decomposition of the AlI adsorbate to Al and I adatoms on molybdenum (110)
functional: r²SCAN+rVV10//rev-vdW-DF2
remark: the same calculation in rev-vdW-DF2 missed its lab check
activation energy from the adsorbed reactant: 0.00 eV
transition-state energy referenced to the vapour-phase reactant: -3.66 eV

the reaction Ir(C2H5)F5* → IrF5* + C2H5* on Ir(111)
functional: RPBE//rev-vdW-DF2
remark: only an estimate, as no saddle converged
activation energy from the adsorbed reactant: 1.90 eV

*SiHN(C(CH<sub>3</sub>)(NCH<sub>3</sub>))(CH<sub>3</sub>) → *Me-amd + *SiH on RuSi(110) (CsCl type, Ru/Si-term.), Me-amd: N,N'-dimethylacetamidinate
functional: r²SCAN+rVV10//rev-vdW-DF2
remark: the same calculation in rev-vdW-DF2 missed its lab check
activation energy from the adsorbed reactant: 0.48 eV

reaction cyclo[CH(Si)CHCHCHCH]* → (Cp)* + Si* on Si-terminated hexagonal MoSi2(10-11)
functional: r²SCAN+rVV10//rev-vdW-DF2
remark: the same calculation in rev-vdW-DF2 missed its lab check
activation energy from the adsorbed reactant: 1.34 eV

the reaction cyclo[C(CH2CH3)(SiI2)CHCHCHCH]* → (EtCp)* + SiI2* on Si-terminated CoSi2(111)
functional: rev-vdW-DF2
remark: this method missed its lab check
activation energy from the adsorbed reactant: 0.68 eV

the reaction CH3CH(CH3)O* → CH3C(CH3)O* + H* on Si-terminated C49-TiSi2(021) (axes a < c < b)
functional: RPBE//rev-vdW-DF2
activation energy from the adsorbed reactant: 1.56 eV

reaction AlCpCl2* → AlCpCl* + Cl* on Al-terminated Al3Ta(110)
functional: optB88-vdW//rev-vdW-DF2
remark: the same calculation in rev-vdW-DF2 missed its lab check; the top lies below the separated reactants or products
activation energy from the adsorbed reactant: 0.45 eV
transition-state energy referenced to the vapour-phase reactant: -2.00 eV

SiH<sub>3</sub>OCH<sub>3</sub>* → CH<sub>3</sub>O* + SiH<sub>3</sub>* on Si-terminated TaSi<sub>2</sub>(10-12)
functional: RPBE//rev-vdW-DF2
activation energy from the adsorbed reactant: 0.18 eV
transition-state energy referenced to the vapour-phase reactant: -0.05 eV

CH<sub>2</sub>NH<sub>2</sub>* → CH<sub>2</sub>NH* + H* on Rh(111)
functional: rev-vdW-DF2
remark: this method missed its lab check
activation energy from the adsorbed reactant: 1.27 eV

the reaction HBr* → Br* + H* on Si-terminated TiSi(210) (axes b < c < a)
functional: r²SCAN+rVV10//rev-vdW-DF2
remark: the same calculation in rev-vdW-DF2 missed its lab check; the saddle is mainly another motion than the bond's breaking
activation energy from the adsorbed reactant: 0.04 eV
transition-state energy referenced to the vapour-phase reactant: -0.51 eV

Ru(OH)F4* dissociation into RuF4* and OH* on Ru(0001)
functional: r²SCAN+rVV10//rev-vdW-DF2
remark: the same calculation in rev-vdW-DF2 missed its lab check
activation energy from the adsorbed reactant: 0.42 eV

reaction Ni(iPr-amd)2* → Ni(CH3CH(CH2)NC(CH3)NCH(CH3)CH3)(iPr-amd)* + H* on Al/Ni-terminated NiAl(110) precovered with 8.5 H per nm², 1.64 nm² cell, iPr-amd: N,N'-diisopropylacetamidinate
functional: optB88-vdW//rev-vdW-DF2
remark: the same calculation in rev-vdW-DF2 missed its lab check on clean surfaces' barriers
activation energy from the adsorbed reactant: 1.35 eV

AlClI* dissociation to AlCl* + I* on the IrAl(110) surface exposing both Al and Ir
functional: optB88-vdW//rev-vdW-DF2
remark: the same calculation in rev-vdW-DF2 missed its lab check; DFT didn't follow the whole path
activation energy from the adsorbed reactant: 0.18 eV

reaction Ta(Cp)* → Ta* + (Cp)* on N-terminated ε-TaN(10-11)
functional: optB88-vdW//rev-vdW-DF2
remark: the same calculation in rev-vdW-DF2 missed its lab check; the saddle has no imaginary mode on a rigid slab
activation energy from the adsorbed reactant: 3.02 eV

CH<sub>3</sub>C(O)CHC(CH<sub>2</sub>)O* → CH<sub>2</sub>C(O)CHC(CH<sub>2</sub>)O* + H* on Pt(111)
functional: r²SCAN+rVV10//rev-vdW-DF2
remark: the same calculation in rev-vdW-DF2 missed its lab check
activation energy from the adsorbed reactant: 0.74 eV

reaction Ti(CH3CH(CH3)O)4* → Ti(CH3CH(CH3)O)3* + CH3CH(CH3)O* on N/Ti-terminated TiN(100)
functional: rev-vdW-DF2
remark: this method missed its lab check
activation energy from the adsorbed reactant: 1.59 eV
transition-state energy referenced to the vapour-phase reactant: -2.32 eV

SiFN(CH<sub>3</sub>)<sub>2</sub>* dissociation into N(CH<sub>3</sub>)<sub>2</sub>* and SiF* on the Ni/Si-terminated NiSi(111) surface
functional: RPBE//rev-vdW-DF2
remark: the surface itself rearranges
activation energy from the adsorbed reactant: 0.50 eV

CuF* → Cu* + F* on Cu(111)
functional: rev-vdW-DF2
remark: this method missed its lab check
activation energy from the adsorbed reactant: 0.18 eV
transition-state energy referenced to the vapour-phase reactant: -2.23 eV

the reaction C2H4* → CH2CH* + H* on Al/Sc-terminated Al3Sc(111)
functional: r²SCAN+rVV10//rev-vdW-DF2
remark: the same calculation in rev-vdW-DF2 missed its lab check
activation energy from the adsorbed reactant: 1.09 eV
transition-state energy referenced to the vapour-phase reactant: -0.05 eV

AlClI<sub>2</sub>(a) → AlI<sub>2</sub>(a) + Cl(a) on the Al-terminated (110) face of Al<sub>3</sub>Ti
functional: RPBE//rev-vdW-DF2
activation energy from the adsorbed reactant: 0.16 eV
transition-state energy referenced to the vapour-phase reactant: -1.16 eV

the reaction SiHI* → SiH* + I* on Co/Si-terminated CoSi(100)
functional: rev-vdW-DF2
remark: this method missed its lab check; a bond is so stretched that an adsorbate may be little more than its pieces
activation energy from the adsorbed reactant: 0.23 eV

Co(C<sub>2</sub>H<sub>5</sub>)Cl* dissociation into CoCl* and C<sub>2</sub>H<sub>5</sub>* on the Al/Co-terminated CoAl(110) surface
functional: rev-vdW-DF2
remark: this method missed its lab check; the program warned about an electronic state
activation energy from the adsorbed reactant: 0.19 eV

SiHCH<sub>3</sub>* → CH<sub>3</sub>* + SiH* step on the Si-terminated PtSi(011) surface, indexed with b < a < c
functional: RPBE//rev-vdW-DF2
remark: a stray imaginary mode, so a lower structure may lie near
activation energy from the adsorbed reactant: 1.20 eV

CH<sub>3</sub>Cl* → CH<sub>3</sub>* + Cl* on Co(0001)
functional: rev-vdW-DF2
remark: this method missed its lab check
activation energy from the adsorbed reactant: 0.50 eV
transition-state energy referenced to the vapour-phase reactant: 0.03 eV